First-principles data

formula & space group & functional & remark & E_form [eV per atom] \\
\hline
YSc₄Al₂N₇ & No. 8 & PBEsol & - & -1.73 \\
TaNbAs2 & Imm2 & LDA & doubtful: it includes the strain energy of another functional's geometry & -0.69 \\
Mg₅ZnO₆ & No. 65 & LDA & doubtful: it includes the strain energy of another functional's geometry & -2.93 \\
ScInN₂ & No. 12 & r²SCAN & - & -1.04 \\